Calculated properties

## Mn₂HF₃ in P2₁
r2SCAN+U results
spin polarisation of the current along its most favourable direction: 0.0 %
maximum altermagnetic spin splitting: 0.00 eV
average altermagnetic spin splitting: 0.000 eV
energy gain of the most stable altermagnetic configuration over the lowest non-altermagnetic one: 0.0 meV per magnetic atom

## Mn(PF₆)I in Imma
HSE06 hybrid DFT results
calculated direct band gap: 4.88 eV
theoretical density: 3.07 g cm⁻³